DFT results

[transition-state theory on rev-vdW-DF2//r2SCAN+rVV10] OH-terminated amorphous SiO₂ (4.1 OH nm⁻²), SnCl4 adsorbed, 1.45 nm² cell (remark: not checked against measurements; one patch of a glass that a learned potential made; the slab has a lower form): Arrhenius parameter Ea of molecular desorption at 250 °C = 0.49 eV, log10 of the first-order rate constant for molecular desorption in s⁻¹ at 150 °C = 10.3, log10 of the first-order rate constant for molecular desorption in s⁻¹ at 250 °C = 11.5, log10 of the first-order rate constant for molecular desorption in s⁻¹ at 350 °C = 12.2, log10 of the first-order rate constant for molecular desorption in s⁻¹ at 450 °C = 12.7
[RPBE//rev-vdW-DF2] H atom transfer from adsorbed SiHI to the Si-terminated TaSi₂(10-12) surface, leaving SiI* (remark: not checked against measurements): reaction energy for separately adsorbed reactants and products = -0.27 eV
[transition-state theory on rev-vdW-DF2//r2SCAN+rVV10] H-covered Si(110), reaction SiHCl3(g) + H* → SiHCl2* + HCl(g) (exchange with a surface group; the two bonds swap partners) at a surface Si atom, 1.25 nm² cell (remark: not checked against measurements): base-10 logarithm of the per-site rate (s⁻¹, per free site) of barrier crossing from the gas at 1 Torr and 400 °C = -13.8, base-10 logarithm of the per-site rate (s⁻¹, per free site) of barrier crossing from the gas at 1 Torr and 600 °C = -10.1, base-10 logarithm of the per-site rate (s⁻¹, per free site) of barrier crossing from the gas at 1 Torr and 800 °C = -7.7, base-10 logarithm of the per-site rate (s⁻¹, per free site) of barrier crossing from the gas at 1 Torr and 1000 °C = -6.1, log10 of the surface reaction rate constant in s⁻¹, starting from the adsorbed state, at 400 °C = -4.5, log10 of the surface reaction rate constant in s⁻¹, starting from the adsorbed state, at 600 °C = -0.6
[r2SCAN+rVV10] amorphous Al2O3 with 7.2 OH per nm², reaction C2H6ClOSi* + H* → C2H7ClOSi at a full inhibitor layer of dichlorodimethylsilane (bound by SiMe2Cl2 + H* → SiC2H6Cl* + HCl; 3.6 per nm²), 1.11 nm² cell (remark: this method missed its lab check on layers' densities and losses; one patch of a glass that a learned potential made; the slab has a lower form): kinetic barrier = 0.69 eV, heat of reaction at the DFT energy level (ΔE), to adsorbed products = 0.63 eV, reaction energy with products at infinite separation = 1.41 eV, reaction energy for desorption of the gaseous product = 0.78 eV
[r2SCAN ΔSCF on r2SCAN+rVV10 geometries] hydroxylated monoclinic ZrO2(-111), with 4.5 bridging OH per nm², F atom (in C2F3O2; bonded to C; one of 2 alike) of reacted CF3COOH (split into C2F3O2 (on Zr) and H (on O)), coverage 0.75 per nm² (remark: not checked against measurements; other products may be lower): F 1s BE shift (reference: F attached to C in CF₃COOH vapor) = -1.05 eV, initial-state component of the F 1s binding energy shift with respect to F bound to C in gaseous CF₃COOH = 0.02 eV, final-state contribution to the F 1s core-level shift relative to F bonded to C in gas-phase CF₃COOH = -1.07 eV
[r2SCAN+rVV10] pristine Ru(0001), reaction Hf(OtBu)4 → C16H35HfO4* + H* (by C-H scission; Hf(OtBu)4 = tetrakis(tert-butoxo)hafnium) at a full inhibitor layer of acetylacetone (enol) (bound by Hacac → C5H7O2* + ½ H2; 2.5 per nm²), less one molecule per cell,, 1.57 nm² cell (remark: not checked against measurements): apparent barrier (transition state vs. separated reactants) = -0.23 eV, activation barrier from the adsorbed state = 1.06 eV, TS energy on the inhibited surface relative to that on the uninhibited surface, each at its best site = 2.08 eV, ΔE, separated reactants → adsorbed products = -1.13 eV
[r2SCAN+rVV10] (110) surface of tungsten carrying 3.5 F per nm² on the terrace, etch step *WO + *F → WOF(g) (the W is an adatom, and takes F from the terrace), 1.13 nm² cell (remark: the saddle may be that of another motion): net Bader charge on the reacting F atom at the saddle point = -0.74 e
[r2SCAN meta-GGA] cubic Al (Fm-3m), suspended (110)-oriented film, 0.42 nm in thickness,, 3 atomic layers, 300 K, current along [1-10], by projection on atomic spheres: relative contribution of atomic layer 1 from the top to the ballistic conductance = 34.3 %, relative contribution of atomic layer 2 from the top to the ballistic conductance = 31.4 %